First-principles data

formula & symmetry & system & theory & remark & result \\
\hline
CaLiSb & I4/mmm & - & PET-OMAD-S (machine-learned potential) & - & lowest ω$_{opt}$(Γ) (< 0 if imaginary) 62.77 1/cm \\
Hg$_3$S$_4$Zn & Amm2 & P = 2 GPa & vdW-DF3-opt2 & - & atomic volume 23.7 Å³/atom \\
V2MoCr & F-43m & - & MACE-MPA-0 (machine-learned potential) & - & atomic volume 13.5 Å³/atom \\
KO$_2$Y & P6$_3$/mmc & - & DFT-LDA & - & static dielectric constant 13.0 \\
TiMnRhPb & F-43m & - & DFT-LDA & - & C$_{44}$ 79.26 GPa; ν$_{VRH}$ 0.334; longitudinal acoustic velocity (polycrystalline average) 5.100 km s⁻¹; transverse acoustic velocity v$_T$ in polycrystalline form 2.544 km s⁻¹; Debye characteristic temperature from elastic data 346.5 K \\
B$_2$Mn$_3$Pt & Fmm2 & - & HSE & - & density of states within about 0.2 eV of the Fermi energy 0.252 states/eV per atom; spin polarisation in the vicinity of the Fermi level 2.58 %; highest spin moment of any atom 3.909 μ_B \\
KTlGe2Br6 & R3 & - & GGA-PBEsol & without LO-TO splitting & highest-frequency Γ mode without LO–TO splitting 182 1/cm \\
PdLiIn2 & Fm-3m & - & HSE12s & - & computed bandgap energy 0.00 eV \\
tetragonal PtGdZnGe2 & I-4m2, No. 119 & in the unit cell of MgGdPtGe2 & HSE & - & computed bandgap energy 0.00 eV \\
Ag$_4$MgTi & Cmmm & - & PET-OMAD-S (machine-learned potential) & - & atomic volume 16.7 Å³/atom \\
Ba2AlNbO6 & Fm-3m & at 3 GPa & PET-MAD-S 1.6 (machine-learned potential) & - & atomic volume 12.5 Å³/atom \\
Cu5Ge & Cmmm & on the lattice of Cu5Si & GGA-PBEsol & - & lowest ω$_{opt}$(Γ) (< 0 if imaginary) 145.8 1/cm \\
IrSiSr & P4/nmm & - & HSE & - & lowest ω$_{opt}$(Γ) (< 0 if imaginary) 96.82 1/cm \\
BiLi$_3$SSe$_3$ & Cm & - & GGA-PBEsol & - & lowest ω$_{opt}$(Γ) (< 0 if imaginary) 35.00 1/cm \\
MnHgSeTe & Cm & - & WC & - & highest spin moment of any atom 4.352 μ_B \\
S$_7$Sn$_3$TeV & P3m1 & at the lattice parameters of Sn$_3$ZrS$_7$Te & DFT-LDA & - & net magnetization 0.10 μB/atom \\
MgK2ZnH4F2 & I4/mmm & - & r2SCAN+D4 & - & computed bandgap energy 1.51 eV \\
Mo2NbIr & P42/mmc & - & HSE & - & density of states within about 0.2 eV of the Fermi energy 0.929 states/eV per atom \\
Al$_3$As$_2$N & Cmc2$_1$ & - & AM05 & doubtful: it includes the strain energy of another functional's geometry & mixing enthalpy with respect to P63mc AlN and P63mc AlAs 138.6 meV/atom \\
Al$_2$Ca$_6$O & C2/m & - & GGA-PBEsol & - & density of states within about 0.2 eV of the Fermi energy 0.844 states/eV per atom \\
GeSiSn & P3m1 & (0001) biaxial strain, ε = +2% & r²SCAN & - & atomic volume 26.5 Å³/atom \\
NbRu$_4$Sc & F$\bar{4}$3m & at the lattice parameters of ScNbCo$_4$ & HSE & - & density of states within about 0.2 eV of the Fermi energy 0.785 states/eV per atom \\
NbNiSi & Imma & - & GGA-PBEsol & - & density of states within about 0.2 eV of the Fermi energy 0.666 states/eV per atom; G$_{Hill}$ 137.3 GPa; Young's modulus (Voigt–Reuss–Hill average) 344.1 GPa; ħω_p (directional average) 3.398 eV; (ρλ)_avg over directions 14.44 10⁻¹⁶ Ω m²; ν$_{VRH}$ 0.253 \\
AgCd$_2$InS$_4$ & I$\bar{4}$2m & P = 6 GPa & HSE & without LO-TO splitting & highest-frequency Γ mode without LO–TO splitting 348 1/cm \\
CaLuZn & I4mm & - & HSE & - & C$_{13}$ 23.00 GPa; C$_{33}$ 66.51 GPa; C$_{44}$ 32.17 GPa; ν$_{VRH}$ 0.190; longitudinal acoustic velocity (polycrystalline average) 3.710 km s⁻¹; transverse acoustic velocity v$_T$ in polycrystalline form 2.295 km s⁻¹ \\
CuNb$_5$ & Cmmm & - & PET-OMat-S (machine-learned potential) & - & incompressibility 159 GPa \\
Co2WSi6 & C222 & - & PBEsol+DMFT & - & largest long-lived d-shell local moment in the paramagnetic state 0.226 μ_B; largest instantaneous d-electron local moment 1.376 μ_B; ratio of the quasiparticle effective mass to the band mass 1.238 \\
NaZr2BiTe2 & R-3m & at 1.5 GPa & rMS-RPBEl & - & atomic volume 27.6 Å³/atom \\
Br$_6$KNaPb$_2$ & R3 & - & DFT-LDA & doubtful: it includes the strain energy of another functional's geometry & formation energy per atom -1.42 eV atom⁻¹ \\
Mg$_4$S$_3$Te & R3m & - & PET-OMAD-S (machine-learned potential) & - & formation energy per atom -1.23 eV atom⁻¹ \\
Ba$_2$CrNbOS$_5$ & I4mm & - & DFT-LDA & not the ground state; doubtful: it includes the strain energy of another functional's geometry & formation energy per atom -1.78 eV atom⁻¹ \\
stannite BeCu$_2$Se$_4$Sn & - & - & HSE & - & atomic volume 21.7 Å³/atom \\